Calculated properties

Task: estimate the LAK on r2SCAN geometries result for the β polymorph of Ga2O3 (C2/m) with 9.5×10²⁰ cerium atoms per cm³ in place of 2.5% of its gallium atoms (periodic array of neutral dopants, site beside 6 O, at the undoped r2SCAN lattice, no spin-orbit coupling) (remark: not checked against measurements; dopant states pin the Fermi level, so the carrier count is an estimate).
Answer: band velocity relative to the undoped band's (corrected for the array's band folding, conduction band, at the level that 0.5 electrons per dopant would reach) 0.98, spectral weight kept by the unfolded band (conduction band, at the level that 0.5 electrons per dopant would reach) 91 %, share of the band on Ce (conduction band, at the level that 0.5 electrons per dopant would reach) 2.3 % and share of the band on the replaced atom before doping (conduction band, at the level that 0.5 electrons per dopant would reach) 1.4 %

Q: What does LAK on r2SCAN geometries give for the β polymorph of Ga2O3 (C2/m) with 6.3×10²⁰ antimony atoms per cm³ in place of 1.67% of its gallium atoms (periodic array of neutral dopants, site beside 6 O, at the undoped r2SCAN lattice, site symmetry m, no spin-orbit coupling) (remark: not checked against measurements; another form is close in energy, and other methods may prefer it)?
A: The CB velocity ratio (doped/undoped, corrected for zone folding, at the EF expected for 1 e⁻ per dopant) is 0.94, the spectral weight retained by the unfolded CB at the energy that one electron per dopant would fill it to is 87 %, the fraction of conduction-band weight on antimony at the level one electron per dopant would fill to is 2.1 % and the projection of the pristine host conduction band onto the atom the dopant replaces, at the Fermi energy assuming one electron per dopant is 0.9 %.

Task: estimate the LAK on r2SCAN geometries result for crystalline InP (F-43m) containing 6.25 Ge_P impurities per hundred P sites (1.2×10²¹ cm⁻³) (periodic array of neutral dopants, at the undoped r2SCAN+rVV10 lattice, no spin-orbit coupling) (remark: not checked against measurements; the mass is rough, as the band is strongly mixed).
Answer: zone-folding-corrected Fermi velocity ratio vF(doped)/vF(undoped band) 1.03

Q: What does TASK on r2SCAN geometries give for heavily hafnium-doped SnO2 (P42/mnm) with 2.08% tin-site substitution (5.7×10²⁰ cm⁻³) (periodic array of neutral dopants, at the undoped r2SCAN lattice, no spin-orbit coupling) (remark: not checked against measurements)?
A: The CB velocity ratio (doped/undoped, corrected for zone folding, at the EF expected for 1 e⁻ per dopant) is 0.99, the spectral weight retained by the unfolded CB at the energy that one electron per dopant would fill it to is 98 %, the fraction of conduction-band weight on hafnium at the level one electron per dopant would fill to is 0.3 % and the projection of the pristine host conduction band onto the atom the dopant replaces, at the Fermi energy assuming one electron per dopant is 1.2 %.

Q: What does LAK on r2SCAN geometries give for heavily bromine-doped ZnO (P63mc, 6.25% of the oxygen replaced, 2.6×10²¹ dopant atoms/cm³) (periodic array of neutral dopants, at the undoped r2SCAN lattice, no spin-orbit coupling) (remark: not checked against measurements)?
A: The zone-folding-corrected Fermi velocity ratio vF(doped)/vF(undoped band) is 0.99, the spectral weight of the unfolded band at the Fermi surface is 84 %, the site-projected band weight on Br (Fermi surface) is 1.9 % and the replaced-atom character of the undoped band at the Fermi surface is 3.5 %.

Task: estimate the DFT-r2SCAN result for Zn-doped GaN (P63mc, 1.39% of Ga sites substituted, 6.1×10²⁰ cm⁻³) (periodic array of neutral dopants, at the undoped r2SCAN lattice, no spin-orbit coupling) (remark: not checked against measurements; the mass is rough, as the band is strongly mixed).
Answer: zone-folding-corrected Fermi velocity ratio vF(doped)/vF(undoped band) 0.86

Q: What does TASK on r2SCAN geometries give for InAs (F-43m) with Tl on 6.25% of the In sites (1.1×10²¹ cm⁻³) (periodic array of neutral dopants, at the undoped r2SCAN+rVV10 lattice, no spin-orbit coupling) (remark: not checked against measurements)?
A: The CB velocity ratio (doped/undoped, corrected for zone folding, at the EF expected for 1 e⁻ per dopant) is 0.98, the spectral weight retained by the unfolded CB at the energy that one electron per dopant would fill it to is 76 %, the fraction of conduction-band weight on thallium at the level one electron per dopant would fill to is 16 % and the projection of the pristine host conduction band onto the atom the dopant replaces, at the Fermi energy assuming one electron per dopant is 3.2 %.

Q: What does TASK on r2SCAN geometries give for InGaZnO4 (R3m) with Y on 25% of the Zn sites (3.1×10²¹ cm⁻³) (crystal with Ga and Zn in separate layers, periodic array of neutral dopants, at the undoped r2SCAN lattice, no spin-orbit coupling) (remark: not checked against measurements)?
A: The zone-folding-corrected Fermi velocity ratio vF(doped)/vF(undoped band) is 1.01, the spectral weight of the unfolded band at the Fermi surface is 94 %, the site-projected band weight on Y (Fermi surface) is 2.4 % and the replaced-atom character of the undoped band at the Fermi surface is 1.9 %.

Task: estimate the TASK on r2SCAN geometries result for R3m InGaZnO4 with Zr substituted for 6.25% of the In atoms (7.7×10²⁰ cm⁻³) (crystal with Ga and Zn in separate layers, periodic array of neutral dopants, at the undoped r2SCAN lattice, no spin-orbit coupling) (remark: not checked against measurements).
Answer: zone-folding-corrected Fermi velocity ratio vF(doped)/vF(undoped band) 1, spectral weight of the unfolded band at the Fermi surface 98 %, site-projected band weight on Zr (Fermi surface) 0.4 % and replaced-atom character of the undoped band at the Fermi surface 1.7 %

Q: What does HSE06 on r2SCAN geometries give for F-doped InGaZnO4 (R3m, 6.25% of O sites substituted, 3.1×10²¹ cm⁻³) (crystal with Ga and Zn in separate layers, periodic array of neutral dopants, site beside 1 Ga and 3 Zn, at the undoped r2SCAN lattice, site symmetry 3m, no spin-orbit coupling) (remark: not checked against measurements; another form is close in energy, and other methods may prefer it)?
A: The zone-folding-corrected Fermi velocity ratio vF(doped)/vF(undoped band) is 1.04, the spectral weight of the unfolded band at the Fermi surface is 97 %, the site-projected band weight on F (Fermi surface) is 1.3 % and the replaced-atom character of the undoped band at the Fermi surface is 2.5 %.

Q: What does TASK on r2SCAN geometries give for 4H-SiC (P63mc) at a substitutional P doping level of 3.8×10²⁰/cm³ (0.781% of Si lattice sites) (periodic array of neutral dopants, site beside 4 C (quasi-cubic), at the undoped r2SCAN lattice, site symmetry 3m, no spin-orbit coupling) (remark: not checked against measurements; another form is close in energy, and other methods may prefer it)?
A: The zone-folding-corrected Fermi velocity ratio vF(doped)/vF(undoped band) is 1, the spectral weight of the unfolded band at the Fermi surface is 89 %, the site-projected band weight on P (Fermi surface) is 2.2 % and the replaced-atom character of the undoped band at the Fermi surface is 0.4 %.

Q: What does LAK on r2SCAN geometries give for Si-doped InAs (F-43m, 5.6×10²⁰ cm⁻³, 3.12% of As sites substituted) (periodic array of neutral dopants, at the undoped r2SCAN+rVV10 lattice, no spin-orbit coupling) (remark: not checked against measurements)?
A: The zone-folding-corrected Fermi velocity ratio vF(doped)/vF(undoped band) is 1, the spectral weight of the unfolded band at the Fermi surface is 89 %, the site-projected band weight on Si (Fermi surface) is 5.3 % and the replaced-atom character of the undoped band at the Fermi surface is 2.3 %.

Task: estimate the DFT-r2SCAN result for heavily silicon-doped SnO2 (P42/mnm) with 2.08% tin-site substitution (5.7×10²⁰ cm⁻³) (periodic array of neutral dopants, at the undoped r2SCAN lattice, no spin-orbit coupling) (remark: not checked against measurements).
Answer: CB velocity ratio (doped/undoped, corrected for zone folding, at the EF expected for 1 e⁻ per dopant) 1, spectral weight retained by the unfolded CB at the energy that one electron per dopant would fill it to 99 %, fraction of conduction-band weight on silicon at the level one electron per dopant would fill to 0.5 % and projection of the pristine host conduction band onto the atom the dopant replaces, at the Fermi energy assuming one electron per dopant 1.1 %

Task: estimate the HSE06 on r2SCAN geometries result for C-doped InAs (F-43m, 6.6×10²⁰ cm⁻³, 3.7% of As sites substituted) (periodic array of neutral dopants, at the undoped r2SCAN+rVV10 lattice, no spin-orbit coupling) (remark: not checked against measurements).
Answer: zone-folding-corrected Fermi velocity ratio vF(doped)/vF(undoped band) 0.98, spectral weight of the unfolded band at the Fermi surface 98 %, site-projected band weight on C (Fermi surface) 2.0 % and replaced-atom character of the undoped band at the Fermi surface 2.7 %

Task: estimate the LAK on r2SCAN geometries result for GaAs (F-43m) with Ge on 3.7% of the As sites (8.1×10²⁰ cm⁻³) (periodic array of neutral dopants, at the undoped r2SCAN lattice, no spin-orbit coupling) (remark: not checked against measurements).
Answer: zone-folding-corrected Fermi velocity ratio vF(doped)/vF(undoped band) 1, spectral weight of the unfolded band at the Fermi surface 85 %, site-projected band weight on Ge (Fermi surface) 10 % and replaced-atom character of the undoped band at the Fermi surface 2.6 %

Q: What does DFT-r2SCAN give for 4H-SiC (space group P6₃mc) in which Sn replaces 6.25% of the Si atoms (3.0×10²¹ cm⁻³) (periodic array of neutral dopants, site beside 4 C (hexagonal), at the undoped r2SCAN lattice, site symmetry 3m, no spin-orbit coupling) (remark: not checked against measurements; another form is close in energy, and other methods may prefer it)?
A: The CB velocity ratio (doped/undoped, corrected for zone folding, at the EF expected for 1 e⁻ per dopant) is 0.96, the spectral weight retained by the unfolded CB at the energy that one electron per dopant would fill it to is 94 %, the fraction of conduction-band weight on tin at the level one electron per dopant would fill to is 3.4 % and the projection of the pristine host conduction band onto the atom the dopant replaces, at the Fermi energy assuming one electron per dopant is 4.6 %.

Task: estimate the LAK on r2SCAN geometries result for P-4m2 Si3Ge doped with 1.5×10²¹ cm⁻³ Bi (4.17% of the Si sites) (ordered alloy, periodic array of neutral dopants, site beside 2 Si and 2 Ge, at the undoped r2SCAN lattice, site symmetry mm2, no spin-orbit coupling) (remark: not checked against measurements; another form is close in energy, and other methods may prefer it).
Answer: zone-folding-corrected Fermi velocity ratio vF(doped)/vF(undoped band) 0.97, spectral weight of the unfolded band at the Fermi surface 81 %, site-projected band weight on Bi (Fermi surface) 10 % and replaced-atom character of the undoped band at the Fermi surface 3.0 %

Q: What does LAK on r2SCAN geometries give for C-doped GaAs (F-43m, 8.1×10²⁰ cm⁻³, 3.7% of As sites substituted) (periodic array of neutral dopants, at the undoped r2SCAN lattice, no spin-orbit coupling) (remark: not checked against measurements)?
A: The zone-folding-corrected Fermi velocity ratio vF(doped)/vF(undoped band) is 0.97, the spectral weight of the unfolded band at the Fermi surface is 97 %, the site-projected band weight on C (Fermi surface) is 1.8 % and the replaced-atom character of the undoped band at the Fermi surface is 2.6 %.

Task: estimate the HSE06 on r2SCAN geometries result for Se-doped InAs (F-43m, 6.6×10²⁰ cm⁻³, 3.7% of As sites substituted) (periodic array of neutral dopants, at the undoped r2SCAN+rVV10 lattice, no spin-orbit coupling) (remark: not checked against measurements).
Answer: zone-folding-corrected Fermi velocity ratio vF(doped)/vF(undoped band) 0.99, spectral weight of the unfolded band at the Fermi surface 93 %, site-projected band weight on Se (Fermi surface) 2.6 % and replaced-atom character of the undoped band at the Fermi surface 1.5 %

Q: What does TASK on r2SCAN geometries give for cubic In2O3 (space group Ia-3) in which Ti replaces 3.12% of the In atoms (9.5×10²⁰ cm⁻³) (periodic array of neutral dopants, site beside 6 O, at the undoped r2SCAN lattice, site symmetry 2, no spin-orbit coupling) (remark: not checked against measurements; another form is close in energy, and other methods may prefer it)?
A: The zone-folding-corrected Fermi velocity ratio vF(doped)/vF(undoped band) is 0.95, the spectral weight of the unfolded band at the Fermi surface is 92 %, the site-projected band weight on Ti (Fermi surface) is 3.2 % and the replaced-atom character of the undoped band at the Fermi surface is 1.7 %.

Task: estimate the r2SCAN on r2SCAN+rVV10 geometries result for 2H-WSe2 (P63/mmc) with V on 3.12% of the W sites (5.0×10²⁰ cm⁻³) (bulk layered crystal, periodic array of neutral dopants, at the undoped r2SCAN+rVV10 lattice, no spin-orbit coupling) (remark: not checked against measurements).
Answer: zone-folding-corrected Fermi velocity ratio vF(doped)/vF(undoped band) 0.94, spectral weight of the unfolded band at the Fermi surface 75 %, site-projected band weight on V (Fermi surface) 13 % and replaced-atom character of the undoped band at the Fermi surface 2.3 %

Task: estimate the TASK on r2SCAN geometries result for Ge (Fd-3m) substitutionally doped with 1.4×10²¹ cm⁻³ B (3.12 at.%) (periodic array of neutral dopants, at the undoped r2SCAN lattice, no spin-orbit coupling, conduction band edge taken at L) (remark: not checked against measurements).
Answer: zone-folding-corrected Fermi velocity ratio vF(doped)/vF(undoped band) 0.98, spectral weight of the unfolded band at the Fermi surface 98 %, site-projected band weight on B (Fermi surface) 2.3 % and replaced-atom character of the undoped band at the Fermi surface 3.1 %

Q: What does DFT-r2SCAN give for Se-doped GaAs (F-43m, 6.9×10²⁰ cm⁻³, 3.12% of As sites substituted) (periodic array of neutral dopants, at the undoped r2SCAN lattice, no spin-orbit coupling) (remark: not checked against measurements)?
A: The zone-folding-corrected Fermi velocity ratio vF(doped)/vF(undoped band) is 0.97, the spectral weight of the unfolded band at the Fermi surface is 88 %, the site-projected band weight on Se (Fermi surface) is 3.7 % and the replaced-atom character of the undoped band at the Fermi surface is 1.2 %.

Task: estimate the TASK on r2SCAN geometries result for Si:As (Fd-3m, [As] = 9.2×10²⁰ cm⁻³, 1.85% of Si sites) (periodic array of neutral dopants, at the undoped r2SCAN lattice, no spin-orbit coupling) (remark: not checked against measurements).
Answer: zone-folding-corrected Fermi velocity ratio vF(doped)/vF(undoped band) 0.97, spectral weight of the unfolded band at the Fermi surface 94 %, site-projected band weight on As (Fermi surface) 5.0 % and replaced-atom character of the undoped band at the Fermi surface 1.9 %